## reaction IrCl(CO)3* → Ir(CO)3* + Cl* on Si-terminated IrSi(011) (axes b < a < c) precovered with 7.6 CH3 per nm², surface cell area 1.57 nm²
rev-vdW-DF2 results
remark: the saddle has no imaginary mode on a rigid slab; the surface itself rearranges; the layer rearranges into a higher form than its reference, and a lower one may exist
TS Ir···Cl distance (bond cleavage): 3.11 Å
net QTAIM charge on the adsorbate in the transition state: -1.60 e
ZPVE correction to the forward barrier height: 0.01 eV